DFT results

compound; space group; system; theory; remark; result
Al2SiTe; I-42d; -; DD-r2SCANH; -; computed VBM–CBM gap 1.65 eV
Cs2CaCd2S4; C2/m; neutral Cu interstitial defect (Cu(i)), 36-atom cell, chemical potentials of the pure elements; DFT (LDA); doubtful: it includes the strain energy of another functional's geometry; ΔEf 1.61 eV
La5Rh2Bi; Fmmm; Sb dopant on a Bi site (Sb(Bi)), 1-in-4 replacement; DFT-r2SCAN; -; computed highest occupied to lowest unoccupied eigenvalue gap 0.000 eV
Sc2CS; P63/mmc; (11-20) face, 8.5 Å slab; N12; -; VBM depth below vacuum 3.82 eV
Ag2SnAsSe4; P1; -; r2SCAN+D3(BJ)-ATM; doubtful: the cell's symmetry or starting geometry may have kept it from a lower structure; average DOS within approximately ±0.4 eV of the Fermi level 0.378 states/eV per atom
SrCaTi2F12; R-3m; -; DFT-r2SCAN; -; mean atomic volume 12.4 A^3/atom
Zr2MoRh; P4/mmm; neutral Zr on the Rh site (Zr(Rh)), supercell size: 32 atoms; vdW-DF3-opt2; -; average DOS within approximately ±0.4 eV of the Fermi level 0.853 states/eV per atom
Ru4Ir5; I4/mmm; (100) face, 8.1 Å slab; DFT-PBEsol; -; computed VBM–CBM gap 0.00 eV
MgZrRhAl; F-43m; neutral Rh on the Mg site (Rh(Mg)), supercell size: 32 atoms; PBEsol+SOC; doubtful; "total magnetic moment per cell 0.326 μ_B; largest on-site spin moment 0.114 μ_B; maximum absolute m_orb over all atomic sites 0.011 μ_B"
Pd4AgSn; -; film, in (100) orientation,, thickness t ≈ 8 Å (ordered-cell indices), Au substitution at the outermost Pd sites; DFT-HSE06; doubtful; average DOS within approximately ±0.2 eV of the Fermi level 0.270 states/eV per atom
Sr2MgAg; P4/mmm; (110) face, 11.1 Å slab; DFT-PBEsol; -; work function Φ 2.68 eV
In3Ga3AlSb7; Cm; neutral In on the Ga site (In(Ga)) (site 2 of 3), 42-atom cell, chemical potentials of the pure elements; DFT-r2SCAN; -; ΔEf -0.08 eV
Cu2SnS2Se; Cmc21; (110) surface, 5.8 Å film; WC; doubtful: it includes the strain energy of another functional's geometry; E_surf 0.44 J/m^2
HfZr4TiSi4; P4/m; neutral B interstitial, 30-atom cell; DFT-r2SCAN; -; maximum host-atom displacement 0.256 Å
TaOsSb; -; film, in (110) orientation,, thickness t ≈ 13 Å (ordered-cell indices), As substitution at the outermost Sb sites; BLYP; -; average DOS within approximately ±0.2 eV of the Fermi level 0.313 states/eV per atom
Mg2CuNiGe2; Ibam; (010) face, 6.2 Å slab; DFT-r2SCAN; -; "mean nearest-neighbour distance 2.531 Å; film thickness (nucleus to nucleus) 3.683 Å; shortest interatomic contact 2.436 Å"
IrNi4; -; film, in (100) orientation,, parent-cubic {310} orientation, thickness of about 8 Å, with replacement of the outermost nickel by iron; HISS; -; "average DOS within approximately ±0.2 eV of the Fermi level 0.203 states/eV per atom; spin polarisation in the vicinity of the Fermi level 9.46 %; largest on-site spin moment 3.450 μ_B"
Ga2Al3As3Sb2; Imm2; (100) face, 8.3 Å slab; DFT (LDA); -; VBM depth below vacuum 4.87 eV
Ti2ZnN MAX phase; -; -; r2SCAN+SOC; -; average DOS within approximately ±0.4 eV of the Fermi level 0.495 states/eV per atom
Ge5Te6; C2/m; -; DFT-HSE06; -; average DOS within approximately ±0.4 eV of the Fermi level 0.407 states/eV per atom
MgZrIrAl; F-43m; -; DFT-r2SCAN; -; electron effective mass m* 1.25 m_e
Fe7Ga3; C2/m; (110) face, 10.5 Å slab; DFT-HSE06; -; work function Φ 4.07 eV
Al10As3P5Sb2; Pm; -; r2SCAN-L; doubtful: it includes the strain energy of another functional's geometry; E_f -0.25 eV/atom
BaNiGa3; I4mm; -; DFT-PBEsol; -; E_f -0.40 eV/atom
La3FeC3; Cmcm; -; HSE12s; -; "average DOS within approximately ±0.4 eV of the Fermi level 0.323 states/eV per atom; spin polarisation in the vicinity of the Fermi level 19.57 %; largest on-site spin moment 2.200 μ_B"
ScPb; Pnma; -; HSE12s; -; computed VBM–CBM gap 0.00 eV
FeNb2Te6; C2/m; -; DFT-HSE06; -; net spin moment 0.28 Bohr magnetons per atom
Ta2Nb6Co; Immm; -; DFT-r2SCAN; -; "D_calc 10.54 g/cm3; mean nearest-neighbour distance 2.769 Å; lattice constant a 3.298 Å; b-axis length 9.621 Å; lattice constant c 9.715 Å; average nearest-neighbor distance around Ta (CN = 14) 3.020 Å"
NbNiAl2; I-4m2; Cd dopant on an Al site (Cd(Al)) (site 2 of 2), 5.56% Cd doping; DFT-r2SCAN; -; average DOS within approximately ±0.4 eV of the Fermi level 0.765 states/eV per atom
2H-GaS; -; Pb dopant on a Ga site (Pb(Ga)), 6.25% Pb doping; r2SCAN+D3(BJ); -; "lattice constant a 3.614 Å; lattice constant c 15.63 Å; average of the 4 shortest interatomic distances from the doping site 2.652 Å; relative change in mean atomic volume 2.728 %"
BiSbSSe2; P2/m; -; MS1; doubtful: the gap is so narrow that the bands may be inverted; electron effective mass m* 0.14 m_e
La2Cu3Ga6; P-62m; -; r2SCAN+SOC; -; average DOS within approximately ±0.4 eV of the Fermi level 0.479 states/eV per atom